First-principles data

Task: estimate the r2SCAN+rVV10 result for the neutral point defect Te_{Se} (site 4 of 4) in TiMo3Se4Te4 in P3m1 (36-atom cell).
Answer: average displacement of first-nearest-neighbor atoms away from the defect site 0.092 Å and displacement d_max of the most displaced host atom 0.106 Å

Q: What does LDA give for the point defect Hg_{Ga} (site 1 of 2) in In3Ga2Al3P8 in Cm (1 in 4) (remark: doubtful)?
A: The total spin magnetic moment of the cell is 0.335 μ_B and the maximum local spin moment is 0.126 μ_B.

Q: What does HSE give for Zr2S in P-3m1?
A: The computed band-gap energy is 0.00 eV.

Task: estimate the TASK result for CaZnSbH in R3m.
Answer: computed widest band gap in the vicinity of the Fermi level 1.169 eV and computed gap between the highest occupied and lowest unoccupied levels 1.169 eV